orthorhombic LiCH3S3 [Pna21, #33], neutral H vacancy defect (Vac_{H}) (site 3 of 3), 64-atom cell, μi = μi(pure element) | PET-OMat-S+D3(BJ) (machine-learned potential) | formation energy: 1.14 eV
monoclinic Ga2S2Se [Cc, #9], neutral native Ga interstitial (Ga_{i}), 30-atom cell, μi = μi(pure element) | DFT-PBEsol | formation energy: 1.73 eV
tetragonal Ag2GaVTe4 [I-4, #82], neutral vanadium vacancy defect (Va_{V}), 32-atom cell, μi = μi(pure element) | MACE-MPA-0 (machine-learned potential) | formation energy: 0.79 eV
tetragonal NaScHgCd [P4mm, #99], neutral Na on the Cd site (Na_{Cd}), 32-atom cell, μi = μi(pure element) | PET-MAD-S 1.6 (machine-learned potential) | formation energy: 0.69 eV
cubic Si4Ge3C [P-43m, #215], neutral Ge vacancy defect (Vac_{Ge}), 32-atom cell, μi = μi(pure element) | SCAN (remark: doubtful: it includes the strain energy of another functional's geometry) | formation energy: 2.64 eV
α-cristobalite SiO2, neutral native O interstitial (O_{i}), supercell of 24 atoms, under silicon-rich conditions | PET-OMat-S (machine-learned potential) | formation energy: 6.09 eV
trigonal BaSb2O6 [P-31m, #162], neutral interstitial H (H_{i}), 27-atom cell, μi = μi(pure element) | DFT-r2SCAN (remark: doubtful: it includes the strain energy of another functional's geometry) | formation energy: 1.61 eV
orthorhombic Al3P2As [C222, #21], neutral As on the Al site (As_{Al}) (next to 2 As and 2 P), 24-atom cell, μi = μi(pure element) | DFT-r2SCAN (remark: doubtful: it includes the strain energy of another functional's geometry) | formation energy: 2.93 eV